* wurtzite AlN in P63mc, Tc on Al's site, charge -2, spin 2, about Cs symmetry, nucleus: Al with 4 N at 1.82 to 1.91 Å, 3.01 Å from the atom with the most spin, mean of 2 alike: PBEsol on HSE06 geometries (remark: the isotropic part lacks core polarization) isotropic ²⁷Al hyperfine coupling a 4.58 MHz, axial ²⁷Al hyperfine coupling b (A∥ = a + 2b) 0.45 MHz